The reaction Ru(EtCp)2 → C14H17Ru* + H* (by C-H scission; Ru(EtCp)2 = bis(ethylcyclopentadienyl)ruthenium) at a full inhibitor layer of acetic acid (bound by AcOH → C2H3O2* + ½ H2; 6.8 per nm²), less one molecule per cell, on Co (0001), bare (10 Pa gas pressure, 1.47 nm² cell) was studied in transition-state theory on rev-vdW-DF2//r2SCAN+rVV10 (remark: not checked against measurements; with estimated vibrations), where its Arrhenius activation energy for reaction from the adsorbed state (250 °C) equals 1.15 eV and its log10 of the rate constant from the adsorbed state in s⁻¹ at 250 °C equals 2.0.

The reaction C4H10O3P* + H2O → BuPO3H2 + OH* at a full inhibitor layer of butylphosphonic acid (bound by BuPO3H2 → PC4H10O3* + ½ H2; 4.8 per nm²) on Pt (111), bare (cell footprint 1.67 nm²) was studied in RPBE//r2SCAN+rVV10 (remark: r2SCAN+rVV10 missed its lab check on layers' densities and losses; a higher saddle may lie on the way), where its surface reaction barrier starting from the adsorbed state equals 1.66 eV and its ΔE‡ relative to the separated reactants equals 2.01 eV.